DFT results

With r²SCAN+rVV10, we obtain for tetragonal BiSn<sub>4</sub>Te<sub>3</sub> [No. 139] a shear modulus G of 23 GPa and a modulus of elasticity in tension of 59 GPa.

Calculations on rhombohedral CdGa<sub>4</sub>As<sub>4</sub>S [No. 160] (wavelength: 10600) with at 10600 nm, r²SCAN carried to HSE06's gap by Miller's rule yield a maximum phase-matched d<sub>eff</sub> at 10600 nm of 67.37 pm/V, a nonlinear optical figure of merit d²/n³ for phase matching at 10600 nm of 159.56 pm²/V², a powder d<sub>eff</sub> (λ = 10600 nm) of 55.29 pm/V and a maximum SHG coefficient d for parallel pump and harmonic polarizations at 10600 nm of 77.52 pm/V.

With r²SCAN with the coupling to phonons, we obtain for monoclinic Lu<sub>3</sub>CO<sub>2</sub> [No. 15] a r2SCAN Sommerfeld coefficient of 3.39 mJ/(mol K²).

With r²SCAN+rVV10, we obtain for Mg2SnSiP4 [I-4] a lattice thermal conductivity along the most conductive direction at room temperature (BTE, r2SCAN) of 16.61 W/mK.

With Meep, on r²SCAN, we obtain for orthorhombic BaMg<sub>5</sub>Ga<sub>3</sub> [No. 63] a wire-grid polarizer extinction ratio at 365 nm of 25.9 dB and a WGP transmittance at 365 nm of 71 %.

With r²SCAN+rVV10, we obtain for rhombohedral Ga<sub>3</sub>S [No. 166] a shear modulus G of 36 GPa and a modulus of elasticity in tension of 91 GPa.

With DFT-r2SCAN, we obtain for a (100)-oriented tetragonal Sr<sub>2</sub>MnSbO<sub>6</sub> surface [No. 87] a surface energy of 1.28 J m-2.

With DFT-r2SCAN, we obtain for tetragonal CuZn<sub>2</sub>GaTe<sub>4</sub> [No. 121] a lattice thermal conductivity along the most conductive direction at room temperature (BTE, r2SCAN) of 12.24 W/mK.

Calculations on orthorhombic Mn<sub>6</sub>Co<sub>5</sub>Ge [No. 65] with DFT-r2SCAN yield a B<sub>0</sub> of 104 GPa.

With DFT-r2SCAN, we obtain for BaO2 [Pa-3] a net magnetic moment μ of 0.00 μB per atom.

With a fit to the RPA's screening (on r²SCAN's bands), we obtain for trigonal Y<sub>3</sub>Ga<sub>3</sub>Al<sub>2</sub>SnO<sub>14</sub> [No. 150] a range-separation parameter μ of 1.42 Å⁻¹.

Calculations on hexagonal V<sub>2</sub>RuN [No. 194] with DFT-r2SCAN yield a spread of SC gap Δ(k) over the FS, r2SCAN of 30 %, a r2SCAN superconducting coherence length in the clean limit of 174 nm, a London penetration depth λ<sub>L</sub> in the clean limit of 53 nm, a λ⟨ω²⟩ (r2SCAN) of 548 meV² and an α²F-weighted log-average phonon energy from r2SCAN of 26.5 meV.

Calculations on a (114)-oriented tetragonal In<sub>5</sub>Bi<sub>2</sub>Te surface [No. 140] with r²SCAN+rVV10 yield a surface energy of 0.44 J m-2.

With DFT-HSE06, we obtain for tetragonal Tb<sub>2</sub>Ti<sub>2</sub>O<sub>5</sub>S<sub>2</sub> [No. 139] an ε<sub>inf</sub> of 5.61, a frequency of the lowest-lying optic mode at the zone centre of 63 cm-1 and a highest Γ-point phonon frequency including LO–TO splitting of 1055 cm-1.

With DFT-r2SCAN, we obtain for monoclinic Li<sub>6</sub>Mg<sub>3</sub>Tl [No. 11] a square root of the Fermi-surface average of v_F² of 7.57 10⁵ m/s, a Drude plasma frequency for E ∥ a of 4.85 eV, a ħω_p,b of 5.88 eV and a Drude plasma frequency for E ∥ c of 4.67 eV.

Calculations on rhombohedral Ba<sub>3</sub>Co<sub>2</sub>O<sub>9</sub> [No. 167] with DFT-r2SCAN yield a volume per atom of 13.5 Å³/atom.